Simulation summary

monoclinic Zr<sub>4</sub>Hf<sub>2</sub>CO<sub>2</sub> (No. 12) / LAK (remark: doubtful: it includes the strain energy of another functional's geometry) / formation energy: -1.5 eV/atom